Calculated properties

We ran EAM (force field) on NiCo$_5$Fe$_6$ in Pmmm, orthorhombic (+1.6% uniaxial strain along [010], other dimensions held) and found that its E$_{strain}$ is 1.865 meV atom⁻¹ and its uniaxial normal stress (compression negative) is 3.250 GPa.
We ran PET-OMat-S (machine-learned potential) on TaNbCo3Ga in P-6m2 (-2.4% uniaxial strain along [0001]) and found that its E$_{strain}$ is 6.049 meV atom⁻¹ and its uniaxial normal stress (compression negative) is -6.169 GPa.
When Ag$_3$As in P6$_3$cm, hexagonal (+3% biaxial strain in the (0001) plane) is calculated with PET-OMAD-S (machine-learned potential), the E$_{strain}$ is 12.15 meV atom⁻¹ and the average in-plane stress (tensile positive) is 3.560 GPa.
When SnK$_4$S$_4$ in P$\bar{4}$3m, cubic (+1.5% biaxial strain in the (001) plane) is calculated with PET-MAD-S 1.6 (machine-learned potential), the E$_{strain}$ is 1.870 meV atom⁻¹ and the average in-plane stress (tensile positive) is 0.625 GPa.